Calculated properties

An yttrium substitutional on aluminum in MgAl2O4 spinel (space group Fd-3m) was studied in DD-RSH-CAM (remark: this charge state isn't settled), where its d_min(Y–O), q = +2 equals 2.08 angstrom and its Y off-site displacement, q = +2 equals 0.35 angstrom.